Simulation summary

| Crystal | Symmetry | System | Theory | Remark | Maximum zone-center phonon frequency (no LO-TO splitting) [cm^-1] |
|---|---|---|---|---|---|
| Lu2Ru2GeSi | Pmn21 | - | PET-OMAD-S (machine-learned potential) | without LO-TO splitting | 350 |
| Ti2N2ClBr | Pmm2 | -1.5% biaxial strain in the (001) plane | MACE-MPA-0+D3(BJ) (machine-learned potential) | without LO-TO splitting | 629 |
| HfWO5 | No. 51 | - | CHGNet 0.3.0 (machine-learned potential) | without LO-TO splitting | 957 |
| NaSi2N3 | No. 36 | uniaxial strain ε = -0.8% along [010] | GGA-PBEsol | without LO-TO splitting | 1100 |
| TaSi | No. 65 | - | MACE-MPA-0 (machine-learned potential) | without LO-TO splitting | 320 |
| hexagonal hafnium diboride | - | (0001) plane strained biaxially by +2.4%, remaining dimensions unchanged | MACE-MPA-0 (machine-learned potential) | without LO-TO splitting | 667 |
| WTi2SiO8 | No. 6 | - | PET-OMat-S (machine-learned potential) | without LO-TO splitting | 823 |
| V3S4Se2 | No. 164 | cell parameters taken from Sn3S4Se2 | rVV10 | without LO-TO splitting | 214 |